Simulation summary

## germanium, titanium interstitial, at the measured lattice, charge +1, spin 3/2, about Td symmetry, nucleus: Ge with 4 Ge at 2.45 Å, 6.19 Å from the atom with the most spin, mean of 12 alike
HSE06 results
remark: the isotropic part lacks core polarization
principal ⁷³Ge hyperfine value (smallest in size): -1.30 MHz
principal ⁷³Ge hyperfine value (middle in size): -1.31 MHz
principal ⁷³Ge hyperfine value (largest in size): -1.42 MHz